With HSE, we obtain for a pair made of a substitutional F impurity at the O site and a substitutional Cu impurity at the Zn site (F_O–Cu_Zn) in zinc(II) oxide (spin-1/2 center with charge +1, near-Cs symmetry) a net spin on all the Cu atoms of 0.76 electrons, a net spin on all the F atoms of 0.00 electrons, a net spin on all the O atoms of 0.23 electrons and a net spin on all the Zn atoms of 0.01 electrons.
Calculations on the reaction CH2N* → CH2* + N* on Co/Si-terminated CoSi(100) with rev-vdW-DF2 (remark: this method missed its lab check) yield an activation barrier from the adsorbed reactant of 1.42 eV.
With B2GP-PLYP-D3(BJ)//ωB97X-D3(BJ), we obtain for the dissociation of an isolated C2H5F molecule into CH3CHF and H⁻ upon capture of a free electron (parent molecule: fluoroethane) (remark: not checked against measurements) a thermochemical threshold energy at 0 K of 3.60 eV.
With ωB97X-D3(BJ), we obtain for gaseous Ti(CH3)I3 a dipole moment of 1.44 D.